Hf2TiN2 (C2/m), (001) surface, 22.5 Å film / WC / density of states within about 0.2 eV of the Fermi level: 0.494 states/eV per atom
(100) SrZn2InGa surface (I4mm), 6.6 Å thick film / DFT (LDA) (remark: doubtful) / density of states within about 0.2 eV of the Fermi level: 0.497 states/eV per atom
LuAgSn, (10-10) film, about 8 Å thick, with Au for the outermost Ag / DFT-PBEsol / density of states within about 0.2 eV of the Fermi level: 0.682 states/eV per atom
Fe2Ga3 (P-3m1) / optB86b-vdW / density of states within about 0.2 eV of the Fermi level: 0.604 states/eV per atom / spin polarisation near the Fermi level: -49.36 % / largest spin moment on one atom: 2.012 μB
(10-10) Nb2RhAl3 surface (P63/mmc), 13.5 Å thick film / r2SCAN+SOC / density of states within about 0.2 eV of the Fermi level: 0.471 states/eV per atom
(110) MgAu5Cu4 surface (P4/mmm), 9.0 Å thick film / DFT-r2SCAN (remark: doubtful) / density of states within about 0.2 eV of the Fermi level: 0.245 states/eV per atom
NbRu3Ge2 (P4/mmm), (110) surface, 8.5 Å film / rev-vdW-DF2 / density of states within about 0.2 eV of the Fermi level: 0.463 states/eV per atom
Sn2GeSi2 (C2/m) / DFT-PBEsol / density of states within about 0.2 eV of the Fermi level: 0.057 states/eV per atom / shear modulus (Hill average): 37.33 GPa / Young's modulus (Hill average): 93.18 GPa / Poisson's ratio (Hill average): 0.248 / Vickers hardness (empirical estimate): 5.637 GPa / longitudinal speed of sound in a polycrystal: 4.862 km/s
(110) BaPdIn surface (P213), 10.1 Å thick film / DFT (LDA) / density of states within about 0.2 eV of the Fermi level: 0.665 states/eV per atom
(001) TaRh2 surface (Cmcm), 5.8 Å thick film / DFT-PBEsol / density of states within about 0.2 eV of the Fermi level: 0.903 states/eV per atom
(11-20) SrPdSb surface (P-6m2), 11.3 Å thick film / HISS+SOC / density of states within about 0.2 eV of the Fermi level: 0.433 states/eV per atom
Pd3Te2 (R32), (0001) surface, 10.6 Å film / HISS / density of states within about 0.2 eV of the Fermi level: 0.516 states/eV per atom
(110) Y2ScAg surface (P4/mmm), 7.4 Å thick film / DFT-r2SCAN / density of states within about 0.2 eV of the Fermi level: 1.353 states/eV per atom
Sr2PdAuIn4 (Amm2), (010) surface, 9.1 Å film / DFT-r2SCAN (remark: doubtful) / density of states within about 0.2 eV of the Fermi level: 0.567 states/eV per atom
Pt3Cu2 (P-3m1) / DFT (LDA) / density of states within about 0.2 eV of the Fermi level: 0.820 states/eV per atom
Zr2NbCN2 (P-3m1) / r2SCAN+SOC / density of states within about 0.2 eV of the Fermi level: 0.303 states/eV per atom
LuCuCoP2 (I-4m2), (100) surface, 3.8 Å film / DFT-PBEsol / density of states within about 0.2 eV of the Fermi level: 0.327 states/eV per atom
(110) SnSeTe surface (C2/m), 7.6 Å thick film / v2-sregTM / density of states within about 0.2 eV of the Fermi level: 0.406 states/eV per atom
Mg3RhCu2 (P-3m1) / DFT-PBEsol / density of states within about 0.2 eV of the Fermi level: 0.391 states/eV per atom
AgCuAl3 (P-3m1) / BLYP / density of states within about 0.2 eV of the Fermi level: 0.284 states/eV per atom
(110) Co3Al surface (Fm-3m), 7.9 Å thick film / HISS (remark: doubtful: the cells may be in different spin or electronic states, so their differences needn't come from the stated change) / density of states within about 0.2 eV of the Fermi level: 0.160 states/eV per atom / spin polarisation near the Fermi level: 45.08 % / largest spin moment on one atom: 2.135 μB
Ce2Pd2Pb (P4/mbm), (100) surface, 11.7 Å film / DFT-r2SCAN / density of states within about 0.2 eV of the Fermi level: 3.076 states/eV per atom
(100) LaZrSi surface (P4/nmm), 4.3 Å thick film / TM / density of states within about 0.2 eV of the Fermi level: 1.621 states/eV per atom
ZrRhCuIn (F-43m), (110) surface, 4.5 Å film / DFT-r2SCAN / density of states within about 0.2 eV of the Fermi level: 1.147 states/eV per atom
(100) Sc4RuCo surface (I422), 12.5 Å thick film / r2SCAN+rVV10 / density of states within about 0.2 eV of the Fermi level: 0.743 states/eV per atom
Sr2Pd2Zn3 (C2/m) / r2SCAN+D3(BJ)-ATM / density of states within about 0.2 eV of the Fermi level: 0.404 states/eV per atom
Cr3N (P6322), (11-20) surface, 6.9 Å film / DFT-r2SCAN / density of states within about 0.2 eV of the Fermi level: 0.874 states/eV per atom
(101) Ti3Rh2Pd surface (P4/mmm), 11.2 Å thick film / DFT-PBEsol / density of states within about 0.2 eV of the Fermi level: 1.060 states/eV per atom
(100) AgSn5Sb4 surface (I4/mmm), 12.0 Å thick film / r2SCAN+D3(BJ)-ATM / density of states within about 0.2 eV of the Fermi level: 0.376 states/eV per atom
(100) Mg4AgCu surface (I422), 6.5 Å thick film / HISS (remark: doubtful) / density of states within about 0.2 eV of the Fermi level: 0.332 states/eV per atom
(100) HfTi2N2 surface (Immm), 4.6 Å thick film / DFT-HSE06 / density of states within about 0.2 eV of the Fermi level: 0.487 states/eV per atom
(100) W5Ag surface (Cmmm), 9.1 Å thick film / WC / density of states within about 0.2 eV of the Fermi level: 1.018 states/eV per atom